{"compound": "a single Mo adatom on W(110) with Ag in a quarter of its top layer", "method": "transition-state theory on r2SCAN+rVV10", "remark": "not checked against measurements; the added element's arrangement is assumed", "hopping rate per path in the easiest direction at 25 °C [s⁻¹]": 3e-18, "hopping rate per path in the easiest direction at 100 °C [s⁻¹]": 3.8e-12, "hopping rate per path in the easiest direction at 250 °C [s⁻¹]": 3.5e-05, "hopping rate per path in the easiest direction at 400 °C [s⁻¹]": 0.25}
{"compound": "lone Cu adatom on the Au-alloyed Mo(110) surface, with Au in 25% of top-layer sites", "method": "transition-state theory on RPBE with r2SCAN+rVV10's prefactor", "remark": "not checked against measurements; the added element's arrangement is assumed", "hopping rate per path in the easiest direction at 25 °C [s⁻¹]": 6300, "hopping rate per path in the easiest direction at 100 °C [s⁻¹]": 330000, "hopping rate per path in the easiest direction at 250 °C [s⁻¹]": 3e+07, "hopping rate per path in the easiest direction at 400 °C [s⁻¹]": 3.6e+08}
{"compound": "single Fe atom adsorbed on Ag(111)", "method": "transition-state theory on r2SCAN+rVV10", "remark": "this method missed its lab check on barriers", "hopping rate per path in the easiest direction at 25 °C [s⁻¹]": 7.8e+10}
{"compound": "single Cu atom adsorbed on the Ir(111) surface at 1/4 ML C coverage", "method": "transition-state theory on RPBE with r2SCAN+rVV10's prefactor", "remark": "not checked against measurements; the added element's arrangement is assumed", "hopping rate per path in the easiest direction at 25 °C [s⁻¹]": 0.54, "hopping rate per path in the easiest direction at 100 °C [s⁻¹]": 210, "hopping rate per path in the easiest direction at 250 °C [s⁻¹]": 180000, "hopping rate per path in the easiest direction at 400 °C [s⁻¹]": 7.8e+06}
{"compound": "a single C adatom on Al(111)", "method": "transition-state theory on PBEsol", "remark": "the same calculation in r2SCAN+rVV10 missed its lab check on barriers; the prefactor is assumed, and may be tenfold off", "hopping rate per path in the easiest direction at 25 °C [s⁻¹]": 500, "hopping rate per path in the easiest direction at 100 °C [s⁻¹]": 67000, "hopping rate per path in the easiest direction at 250 °C [s⁻¹]": 1.9e+07, "hopping rate per path in the easiest direction at 400 °C [s⁻¹]": 4.8e+08}
{"compound": "lone Mo adatom on the Ir-alloyed Co(0001) surface, with Ir in 25% of top-layer sites", "method": "transition-state theory on r2SCAN+rVV10 with RPBE's prefactor", "remark": "not checked against measurements; functionals disagree on its spin; the added element's arrangement is assumed", "hopping rate per path in the easiest direction at 25 °C [s⁻¹]": 2.2e+08, "hopping rate per path in the easiest direction at 100 °C [s⁻¹]": 1.5e+09, "hopping rate per path in the easiest direction at 250 °C [s⁻¹]": 1.4e+10, "hopping rate per path in the easiest direction at 400 °C [s⁻¹]": 4.6e+10}
{"compound": "individual F adatom on a bare (100)-oriented cubic TaN substrate with structural distortion", "method": "transition-state theory on rev-vdW-DF2", "remark": "the same calculation in r2SCAN+rVV10 missed its lab check on barriers; a soft, vacancy-free slab, unlike the real crystal", "hopping rate per path in the easiest direction at 25 °C [s⁻¹]": 0.0048, "hopping rate per path in the easiest direction at 100 °C [s⁻¹]": 4.8, "hopping rate per path in the easiest direction at 250 °C [s⁻¹]": 13000, "hopping rate per path in the easiest direction at 400 °C [s⁻¹]": 1e+06}
{"compound": "single Cu atom adsorbed on Hf(0001)", "method": "transition-state theory on PBEsol", "remark": "the same calculation in r2SCAN+rVV10 missed its lab check on barriers; only a scale, as the barrier is under 3 kT", "hopping rate per path in the easiest direction at 250 °C [s⁻¹]": 1.4e+11, "hopping rate per path in the easiest direction at 400 °C [s⁻¹]": 2.5e+11}